* gas-phase reaction GeMe3(O2CH) → GeHMe3 + CO2: r²SCAN-D4//PBE0-D3(BJ) (remark: not checked against measurements) ΔrH(298 K) 38.0 kJ/mol
* gas-phase reaction SiH3(NiPr2) + NH3 → SiH3(NH2) + HNiPr2: ωB97M(2)//PBE0-D3(BJ) (remark: not checked against measurements) ΔrH(298 K) -6.5 kJ/mol
* gas-phase reaction CF2CCHCCF → CF2CCCCF + H: r²SCAN+rVV10//PBE0-D3(BJ) heat of reaction, ΔH, at 298 K 309.0 kJ/mol
* the gas-phase reaction Ta((CH3)3CN)(N(CH3)2)3 → Ta(N(CH3)2)3 + (CH3)3CN: ωB97M-V//PBE0-D3(BJ) (remark: not checked against measurements; a species has a lower, rearranged form) heat of reaction, ΔH, at 298 K 586.7 kJ/mol